Formula; Space group; Case; Theory; Remark; log₁₀ D*(C) (value or upper bound, 2000 K, 2% C vacancies, uMLIP MD) [cm²/s]
GdTa4C5; R-3m; element: C, temperature: 2000, vacancies: 2; PET-OMat, by classical dynamics; an upper limit; -8.18